DFT results

1. perovskite BaTiO3:Sr,Hf (6 Sr_Ba + 6 Hf_Ti per 8 f.u.), one quasirandom cell, free-standing (stress-free), SG Cc (No. 9): DFT-PBEsol (remark: not checked against measurements) lowest zone-center optical phonon (40-atom cell, no LO-TO splitting) 48 cm-1, highest zone-center optical phonon (40-atom cell, no LO-TO splitting) 822 cm-1
2. perovskite SrZrO3 with 1 Al_Zr and 1 Nb_Zr substitutions in 8 formula units, stress-free P-1 cell, most stable atomic arrangement found: DFT-PBEsol (remark: not checked against measurements) lowest zone-center optical phonon (40-atom cell, no LO-TO splitting) 32 cm-1, highest zone-center optical phonon (40-atom cell, no LO-TO splitting) 806 cm-1